Simulation summary

CH3CO* → CH3C* + O* on Pt(111) by harmonic transition-state theory on optB88-vdW//rev-vdW-DF2 (remark: the same calculation in rev-vdW-DF2 missed its lab check on barriers) -> log10 of the forward rate constant in s⁻¹ at 200 °C -9.6, log10 of the forward rate constant in s⁻¹ at 300 °C -5.8, log10 of the forward rate constant in s⁻¹ at 400 °C -3.1, log10 of the site-normalized backward rate constant in s⁻¹ at unit coverages, 300 °C -1.8
amorphous In-Zn-O with In:Zn = 1:3, O atom (bonded to 3 In and 1 Zn at 2.16 to 2.28 Å), defect-free, quenched sample 4 by HSE06 on r2SCAN geometries (remark: such values missed their lab check; a learned potential made the glass) -> ¹⁷O NMR quadrupolar coupling parameter C_Q -2.64 MHz
reactant complex of the gas-phase protolysis WH2Cp2 + HI → WH2CpI + CpH, singlet by PBE0-D3(BJ)//ωB97X-D3(BJ) (remark: not checked against measurements) -> relative enthalpy at 298 K (vs. separated reactants) -39.3 kJ/mol
gaseous NbF3, name: niobium trifluoride by binary-encounter-Bethe (BEB) theory on Hartree-Fock orbitals with an ωB97M-V threshold (remark: not checked against measurements; Hartree-Fock's electronic state may differ from DFT's; a ground state's spin is unsure) -> peak value of the total electron ionisation cross-section Q_ion 6.79 Å², energy of the electron-impact ionisation cross-section maximum 110 eV
low quartz (silica), Ga at the Si position neighboring N at the O position (Ga_Si–N_O), charge -1, spin 1/2, about C1 symmetry by r2SCAN on HSE06 geometries -> integrated spin density summed over all Ga sites 0.00 electrons, integrated spin density summed over all N sites 0.90 electrons, integrated spin density summed over all O sites 0.09 electrons, integrated spin density summed over all Si sites 0.01 electrons
niobium diboride in #191, Cu interstitial (Cu_i) by optB86b-vdW on r2SCAN geometries (remark: not checked against measurements; it pushes an atom of B off its site) -> heat of solution of Cu from bulk copper 6.05 eV
gas-phase ion-pair formation e⁻ + tBuSH → CH3C(CH2)(CH3)SH⁺ (rearranged) + H⁻ + e⁻, parent molecule: tert-butanethiol by ωB97M-V//ωB97X-D3(BJ) (remark: not checked against measurements) -> thermochemical threshold at 0 K 9.64 eV
single gas-phase pair of neutral Ti and Cu atoms, lowest electronic state found, head-on collision, by centre-of-mass energy by scalar-relativistic MP2 (remark: not checked against measurements; less sure, as one determinant describes the pair poorly) -> turning-point distance for a collision energy of 1 eV 1.810 Å, turning-point distance for a collision energy of 3 eV 1.657 Å, turning-point distance for a collision energy of 10 eV 1.404 Å, turning-point distance for a collision energy of 30 eV 1.179 Å